DFT results

* RbKLiBi in P2_1/m: HISS calculated bandgap 1.05 eV
* Mg2Zn3CdS2Se4 in P1: hybrid DFT (HSE06) largest normal-mode wavenumber at the simulation cell's Brillouin-zone center 345.6 cm⁻¹, ΔE_mix vs. Cmc21 MgCd2SSe2 and Cmc21 MgZn2SSe2 3.641 meV per atom